First-principles data

When an O atom (bonded to 2 In and 2 Zn; 3.63 Å from the defect) at an O vacancy (charge 0; the missing O was bonded to 3 In and 1 Zn; nearest metals Zn at 1.6 Å, In at 1.6 Å, In at 2.3 Å, In at 2.5 Å and Ga at 3.6 Å) in non-crystalline InGaZnO4 is calculated with r2SCAN meta-GGA (remark: not checked against measurements; a learned potential made the glass; with the core hole its sign may differ), the initial-state chemical shift of the O 1s binding energy from its mean in the defect-free film is 0.49 eV and the initial-state oxygen 1s core-electron binding energy minus that of the same atom without the defect is -0.10 eV.